DFT results

When the reaction O-H* + Hf(NEtMe)4 → O-Hf(NEtMe)3* + HNEtMe (Hf(NEtMe)4 = tetrakis(ethylmethylamido)hafnium) at a full inhibitor layer of butylphosphonic acid (bound by BuPO3H2 + OH* → PC4H10O3* + H2O; 3.4 per nm²), less one molecule per cell, on amorphous SiO2 with 4.1 OH per nm² (1.45 nm² cell, gas at 10 Pa) is calculated with transition-state theory on HSE06-D3(BJ)//r²SCAN+rVV10 (remark: not checked against measurements; an unconfirmed saddle; one patch of a glass that a learned potential made; the slab has a lower form; with estimated vibrations), the log10[k(250 °C)/s⁻¹] for the adsorbed precursor state reacting is 4.5. When the reaction N-H* + Hf(OtBu)4 → N-Hf(OtBu)3* + tBuOH (Hf(OtBu)4 = tetrakis(tert-butoxo)hafnium) at a full inhibitor layer of acetylacetone (enol) (bound by Hacac + NH2* → C5H7O2* + NH3; 3.4 per nm²) on amorphous Si3N4 with 4.3 NH2 and 4.3 NH per nm² (1.16 nm² cell, gas at 10 Pa) is calculated with transition-state theory on optB88-vdW//r²SCAN+rVV10 (remark: not checked against measurements; crowded by its periodic images; from a constrained structure, not a true saddle; its edge-sharing tetrahedra may be unusually reactive; one patch of a glass that a learned potential made; other bonds change too; the slab has a lower form; with estimated vibrations), the log10[k(250 °C)/s⁻¹] for the adsorbed precursor state reacting is -67.4.